SiGe oxide etching by aqueous H3PO4 plus H3O⁺ (cluster Si(OH)3-OGe(OH)3, Si-O bond broken), +3 explicit H2O, [etchant] = 1 mol/L, preassociated, alternative path 2 (not the lowest), associative
functional: ωB97M-V/C-PCM//B3LYP-D4
remark: this method missed its lab check
overall free-energy barrier ΔG‡ (25 °C, largest climb from the reactants or any earlier minimum): 77.1 kJ mol⁻¹

splitting of the silicon model compound SiH2(SiH3)-SiH3 at the Si-Si bond by the OH⁻ anion in water, 2 additional explicit H₂O, etchant at 1 mol L⁻¹, associative reaction path
functional: PBE0-D3(BJ)/SMD//B3LYP-D4
remark: this method missed its lab check
overall free-energy barrier ΔG‡ (25 °C, largest climb from the reactants or any earlier minimum): 42.7 kJ mol⁻¹
lg(k/s⁻¹) per bond from Eyring theory at 25 °C and c(etchant) = 1 mol/L: 5.3

Si–O bond cleavage in Si(OH)2F-OSi(OH)3 (a cluster model of SiO2) by HF2⁻ in aqueous solution, 4 additional explicit H₂O, etchant at 1 mol L⁻¹, associative reaction path
functional: PBE0-D3(BJ)/SMD//B3LYP-D4
remark: this method missed its lab check; the vibrations don't confirm a saddle
overall free-energy barrier ΔG‡ (25 °C, largest climb from the reactants or any earlier minimum): 48.2 kJ mol⁻¹
lg(k/s⁻¹) per bond from Eyring theory at 25 °C and c(etchant) = 1 mol/L: 4.3

aqueous-phase reaction of H3PO4, aided by H3O⁺, with the silicon nitride model compound Si(NHSiH3)F2-NHSiH3 to break the Si–N bond, 3 additional explicit water molecules, 1 M preassociated etchant, associative pathway
functional: PBE0-D3(BJ)/SMD//B3LYP-D4
remark: this method missed its lab check; ωB97M-V's Si-N barriers are far below those from measured etch rates
overall free-energy barrier ΔG‡ (25 °C, largest climb from the reactants or any earlier minimum): 50.3 kJ mol⁻¹
log10 of the per-bond transition state theory rate in s⁻¹ at 25 °C with 1 M preformed etchant complex: 4.0

the aqueous cleavage of the Si-O bond of Si(OH)3-OAs(OH)2 (a cluster model of arsenic-doped oxide) by H2PO4⁻, 3 further explicit waters, etchant at 1 mol/L, an alternative to the lowest path found, associative path
functional: LC-ωPBE-D3(BJ)/SMD//B3LYP-D4
remark: this method missed its lab check
overall free-energy barrier ΔG‡ (25 °C, largest climb from the reactants or any earlier minimum): 54.5 kJ mol⁻¹

Hf-O bond cleavage of the Hf silicate cluster model HfF3-OSi(OH)3 by acid hydrolysis with H3O⁺ in water, 3 more waters included explicitly, 1 mol dm⁻³ etchant, proceeds by hydrolysis
functional: ωB97M-V/C-PCM//B3LYP-D4
remark: this method missed its lab check; B3LYP-D4 and ωB97M-V disagree, so the saddle may be misplaced; the metal has fewer neighbors than in many solids, so may react far more easily than its film; the metal may hold too few waters; ωB97M-V's barriers on metals are below measured ones; forms with a further bridge, which can be much lower, were left out
overall free-energy barrier ΔG‡ (25 °C, largest climb from the reactants or any earlier minimum): 0.0 kJ mol⁻¹
lg(k/s⁻¹) per bond from Eyring theory at 25 °C and c(etchant) = 1 mol/L: 12.8

the aqueous oxidation of the Si-Si bond of SiH2(SiH3)-SiH3 (a cluster model of silicon) by H2O2, 1 further explicit water, etchant at 1 mol/L, an alternative to the lowest path found, one-step oxidation
functional: PBE0-D3(BJ)/SMD//B3LYP-D4
remark: this method missed its lab check
overall free-energy barrier ΔG‡ (25 °C, largest climb from the reactants or any earlier minimum): 136.5 kJ mol⁻¹

aqueous cleavage of the Si-Sb bond of SiF3-SbH2 (a cluster model of antimony-doped silicon) by water, 3 additional explicit water molecules, pure water, associative mechanism
functional: PBE0-D3(BJ)/SMD//B3LYP-D4
remark: this method missed its lab check
overall free-energy barrier ΔG‡ (25 °C, largest climb from the reactants or any earlier minimum): 62.2 kJ mol⁻¹
log10 of the per-bond transition state theory rate in s⁻¹ at 25 °C in pure H2O: 1.9

aqueous cleavage of the Si-Si bond of Si(OH)3-SiH2PH2 (a cluster model of phosphorus-doped silicon) by water, extra explicit H2O: 3, medium: pure water, path: associative, not the lowest found
functional: DLPNO-CCSD(T)/CBS//B3LYP-D4 plus ωB97M-V/SMD solvation
remark: this method missed its lab check
overall free-energy barrier ΔG‡ (25 °C, largest climb from the reactants or any earlier minimum): 115.2 kJ mol⁻¹

H3PO4 attack on a SiF3-OSi(OH)3 cluster representing SiO2 with Si–O bond rupture in aqueous medium, 2 additional explicit water molecules, 1 M etchant, associative pathway, not the lowest path found
functional: ωB97M-V/C-PCM//B3LYP-D4
remark: this method missed its lab check
overall free-energy barrier ΔG‡ (25 °C, largest climb from the reactants or any earlier minimum): 67.5 kJ mol⁻¹

splitting of the germanium model compound Ge(GeH3)(OH)2-GeH3 at the Ge-Ge bond by the OH⁻ anion in water, without additional explicit water molecules, etchant 1 mol L⁻¹, associative route
functional: r²SCAN-D4/SMD//B3LYP-D4
remark: this method missed its lab check; with so few waters the barrier may be far off; ωB97M-V's barriers for Ge and SiGe are far above those from measured etch rates
overall free-energy barrier ΔG‡ (25 °C, largest climb from the reactants or any earlier minimum): 42.8 kJ mol⁻¹
lg(k/s⁻¹) per bond from Eyring theory at 25 °C and c(etchant) = 1 mol/L: 5.3

aqueous H2O2 with NH3 oxidizing the Ge-Ge bond of the germanium model cluster GeH(GeH3)2-GeH3, extra explicit H2O: 3, etchant: 1 M and preassociated, oxidation: single-step
functional: LC-ωPBE-D3(BJ)/SMD//B3LYP-D4
remark: this method missed its lab check; ωB97M-V's barriers for Ge and SiGe are far above those from measured etch rates
overall free-energy barrier ΔG‡ (25 °C, largest climb from the reactants or any earlier minimum): 170.1 kJ mol⁻¹
log10 of the per-bond transition state theory rate in s⁻¹ at 25 °C with 1 M preformed etchant complex: -17.0